Calculated properties

According to r2SCAN+rVV10, NbScO₃ [Pca2₁] has a net magnetic moment μ of 0.00 Bohr magnetons per atom.
According to r²SCAN, NbPdO₄ [C2/c] (spin-unpolarized) has a ΔHf of -1.84 eV per atom.
At the r²SCAN level, HfY₂Si [Cm] shows a highest magnetic moment on any atom of 0.36 μ_B, a magnetization of 0.00 T and an abs((N_↑ − N_↓)/(N_↑ + N_↓)) at EF of 0.00 %.
According to r²SCAN, Hf₄LiB₆ [P6̄m2] has a ΔHf of -0.81 eV per atom.
According to r2SCAN+rVV10, AgCu3S8 [R-3] has an elastic shear modulus of 34 GPa and a Young's modulus (Y) of 91 GPa.
According to r2SCAN+rVV10, In₂BaSb₂ [R3̄m] has a net magnetic moment μ of 0.00 Bohr magnetons per atom.
At the r2SCAN+U level, Cu₃TlO₄ [Fm3̄m] shows a volume of 12.6 Å³/atom.
At the r²SCAN level, Mn₇C [P4/mmm] shows a ΔHf of -0.02 eV per atom.
At the r2SCAN+rVV10 level, Bi2Sb2TeSe5 [Pm] shows an energy of exfoliation of 19.1 meV/Å², an IP of the freestanding monolayer of 5.68 eV, a net magnetic moment per unit area of a freestanding monolayer of 0 μB per nm², a calculated minimum vertical gap of the isolated monolayer minus its band gap of 0.32 eV and a calculated band gap shift of the free-standing single layer relative to the bulk of 0.53 eV.
At the PBEsol+DMFT at 600 K with a fixed double counting, paramagnetic level, Ti3VMn2C [Fd-3m] (double counting: fixed, bands: pbesol, kelvin: 600) shows a DMFT gap in the paramagnetic phase of 0.0 eV, a m*/m_band (DMFT) of 1.59, a DMFT electronic specific heat coefficient per formula unit of 33.6 mJ/(mol K²), a max. long-lived local moment mz (DMFT, PM phase) of 0.87 μ_B and a maximum DMFT instantaneous local moment √⟨m_z²⟩ of 2.29 μ_B.
At the PBEsol level, CuVSi₂ [P4/nmm] shows a net magnetic moment μ of 0.00 Bohr magnetons per atom.
According to r²SCAN, CoCrThYSi₄ (016) [Pmmn] has a work function Φ of 4.00 eV.
According to r2SCAN+U, CoZrRuO6 [P312] has a mass per unit volume of 5.97 g/cm³ and a formation energy with respect to competing phases of 57 meV atom⁻¹.
According to B3LYP, TaCeN₃ [Pnma] has a ΔHf of -1.33 eV per atom.
At the r²SCAN level, Zn₂Co₄MoTa [P4/mmm] shows a volume of 12.7 Å³/atom.
At the the RPA on two polymorphs level, w-AlN shows a random phase approximation correction to the energy above the starting structure of 0.0 meV atom⁻¹ and an energy with respect to the starting phase in the random-phase approximation of 0.0 meV atom⁻¹.
According to r²SCAN, Pd₅Co₃ [P4/mmm] has a volume of 13.6 Å³/atom.
At the r²SCAN level, Al₃CoCr₄ [P4/mmm] shows a net magnetic moment μ of 0.00 Bohr magnetons per atom.
At the r²SCAN level, SnInNaO₄ (001) [Pmc2₁] (remark: may be polar) shows a surface energy σ of 1.13 J m-2.
According to r²SCAN, Al₆CuOs₃ (105) [P4/mmm] has a surface energy σ of 2.19 J m-2.
According to r²SCAN, Co₆B [Cmcm] has a mass per unit volume of 8.64 g/cm³, a formation energy with respect to competing phases of 67 meV atom⁻¹, a cohesion energy of 4.95 eV per atom and an electronic density of states at the Fermi level N(EF) of 0.85 per eV per atom.
According to r2SCAN+U, Ga₂Ni₂O₅ [P2] has a net magnetic moment μ of 0.00 Bohr magnetons per atom.
At the r2SCAN+U level, CuNdO₃ [Imma] (remark: 4f moments left out) shows a highest magnetic moment on any atom of 0.81 μ_B, a magnetization of 0.00 T and a min(E_non-FM) − EFM of -205 meV per magnetic atom.
According to r2SCAN+DMFT at 600 K with a fixed double counting, paramagnetic, CoLa₃C₃ [P4/mmm] (double counting: fixed, bands: r2scan, kelvin: 600) has a DMFT gap in the paramagnetic phase of 0.0 eV, a m*/m_band (DMFT) of 1.39, a DMFT electronic specific heat coefficient per formula unit of 21.1 mJ/(mol K²), a max. long-lived local moment mz (DMFT, PM phase) of 0.66 μ_B and a maximum DMFT instantaneous local moment √⟨m_z²⟩ of 1.49 μ_B.
At the r²SCAN level, the (111) surface of Co2B [I4/mcm] shows a work function Φ of 4.70 eV.
According to PBEsol, the (11-20) surface of ZrTi3Mn8 [P3m1] (no spin) has a surface energy σ of 3.09 J m-2.
At the r²SCAN level, Sr₄ON₂ [P1̄] shows a volume of 21.5 Å³/atom.
At the r2SCAN+U level, Cd4Zn7CoMo12O48 [C2] shows a volume of 37.1 Å³/atom.
At the PBEsol level, Cu₂Pd₃Ni [Cmmm] shows an elastic shear modulus of 44 GPa and a Young's modulus (Y) of 124 GPa.
According to r2SCAN+rVV10, Cu3SF [P31c] has a volume of 13.9 Å³/atom.
At the r²SCAN level, FeAu2 [I4/mmm] shows a volume of 16.0 Å³/atom.
According to r²SCAN, Zn₃O₂ [P4̄m2] has a mass per unit volume of 5.40 g/cm³, a formation energy with respect to competing phases of 174 meV atom⁻¹, a cohesion energy of 3.15 eV per atom and an electronic density of states at the Fermi level N(EF) of 0.04 per eV per atom.